DFT results

An interstitial H atom neighboring Zn incorporated on the Al sublattice in alpha-Al2O3 (#167) (charge -1, spin 1/2, about C3 symmetry, nucleus: Al with 6 O at 1.85 to 1.98 Å, 3.68 Å from the atom with the most spin, mean of 3 alike) was studied in DFT-HSE06 (remark: this charge is never the stable one; the isotropic part lacks core polarization), where its isotropic component of the aluminum-27 hyperfine interaction equals 5.41 MHz and its b(²⁷Al) = (A_∥ − A_iso)/2 equals 0.66 MHz.